{"formula": "orthorhombic CdHg2Se2Te", "sg": "Imm2", "xc": "PET-OMat-S (machine-learned potential)", "compression modulus [GPa]": 39}
{"formula": "rhombohedral AlSiTe", "sg": "R-3m", "xc": "HSE06", "calculated E_g^dir [eV]": 1.952}